Computed values

* amorphous Zr2Al2O7, reaction Zr-O + H2 → Zr-H + H-O of one molecule with one Zr-O bond, at one 2.23 Å bond picked for a low transition state, with the attacked Zr bonded to 7 O, and the leaving O to 3 Zr at angles of 87° and 146° to the bond, at the transition state: r2SCAN+rVV10 (remark: a learned potential made the glass; other bonds change too) Bader charge of the attacked Zr 2.56 e, Bader charge of the leaving O -1.27 e, Bader charge of the molecule's attacking H -0.43 e, Bader charge of the transferred H 0.41 e
* ZrSiO₄ with an amorphous structure, reaction Zr-O + NH3 → Zr-NH2 + H-O of one molecule with one Zr-O bond, at one 1.98 Å bond picked for a low transition state, with the attacked Zr bonded to 6 O, and the leaving O to 2 Zr at an angle of 103° to the bond, in the product: r2SCAN+rVV10 (remark: a learned potential made the glass; other bonds change too; the attacked bond doesn't fully break) Bader charge of the attacked Zr 2.68 e, Bader charge of the leaving O -1.34 e, Bader charge of the molecule's N -1.40 e, Bader charge of the transferred H 0.67 e